Calculated properties

According to ωB97M-V/SMD//B3LYP-D4 with 12 explicit outer waters, aqueous-phase [WF2(OH)2(H2O)2] (octahedrally coordinated, triplet spin state) has a net IAO charge on the outer-sphere waters of 0.14 e.

According to ωB97M-V/SMD//B3LYP-D4 with 12 explicit outer waters, the aqueous [Ca(C4H5O6)(H2O)7]⁺ ion (square antiprismatic, singlet, ligand bound by 1 carboxyl O, protonated at alcohol O ×2 and carboxyl O; ligand, in any protonation state: L-tartrate) has a net IAO charge on the outer-sphere waters of 0.31 e.

According to ωB97M-V/SMD//B3LYP-D4 with 12 explicit outer waters, the aqueous [Co(C9H6NO)(H2O)4]⁺ ion (octahedral, quartet, ligand bound by 1 phenolic O and 1 ring N; ligand, in any protonation state: 8-hydroxyquinolinate) has a net IAO charge on the outer-sphere waters of 0.17 e.

According to ωB97M-V/SMD//B3LYP-D4 with 12 explicit outer waters, aqueous-phase [VO(C4H4O6)(OH)(H2O)2] (octahedral, singlet, ligand bound by 1 alcohol O and 1 carboxyl O, protonated at alcohol O and carboxyl O; ligand, in any protonation state: L-tartrate) has a net IAO charge on the outer-sphere waters of 0.18 e.

At the ωB97M-V/SMD//B3LYP-D4 with 12 explicit outer waters level, aqueous-phase [Pt(SO4)(OH)2(H2O)3] (octahedral, singlet, ligand bound by 1 sulfuryl O; ligand, in any protonation state: sulfate) shows a net IAO charge on the outer-sphere waters of 0.25 e.

According to ωB97M-V/SMD//B3LYP-D4 with 12 explicit outer waters, the [TeO2F(OH)]²⁻ anion in water (seesaw, S = 0) has a net IAO charge on the outer-sphere waters of -0.72 e.

At the ωB97M-V/SMD//B3LYP-D4 with 12 explicit outer waters level, aqueous-phase [MoO(C6H5O7)(H2O)2] (octahedral, doublet, ligand bound by 1 alcohol O and 2 carboxyl O, protonated at carboxyl O; ligand, in any protonation state: citrate) shows a net IAO charge on the outer-sphere waters of 0.25 e.

According to ωB97M-V/SMD//B3LYP-D4 with 12 explicit outer waters, aqueous [Pt(C3H2O4)(OH)2(H2O)2] (octahedral, singlet, ligand bound by 2 carboxyl O; ligand, in any protonation state: malonate) has a net IAO charge on the outer-sphere waters of 0.15 e.

According to ωB97M-V/SMD//B3LYP-D4 with 12 explicit outer waters, the [Cd(C10H12N2O8)(H2O)]²⁻ anion in water (pentagonal bipyramidal, singlet, ligand bound by 2 amine N and 4 carboxyl O; ligand, in any protonation state: ethylenediaminetetraacetate) has a net IAO charge on the outer-sphere waters of -0.65 e.

At the ωB97M-V/SMD//B3LYP-D4 with 12 explicit outer waters level, the monoanion [Sn(C2O4)(OH)3(H2O)]⁻ in water solution (octahedral, singlet, ligand bound by 2 carboxyl O; ligand, in any protonation state: oxalate) shows a net IAO charge on the outer-sphere waters of -0.16 e.

At the ωB97M-V/SMD//B3LYP-D4 with 12 explicit outer waters level, aqueous [Ru(C3H3O4)(H2O)4]⁺ (octahedral, singlet, ligand bound by 2 carboxyl O, protonated at carboxyl O; ligand, in any protonation state: malonate) shows a net IAO charge on the outer-sphere waters of 0.40 e.